First-principles data

## ordered Sr1.5Ca0.5Sb (Immm, orthorhombic)
r2SCAN+rVV10 results
stiffness matrix element C44: 22.8 GPa
stiffness matrix element C55: 22.0 GPa
stiffness matrix element C66: 30.5 GPa

## CaHf2Rh3 (P4/mmm)
r2SCAN results
reflection dip wavelength λ_dip: 460 nm
reflectivity at the dip: 32 %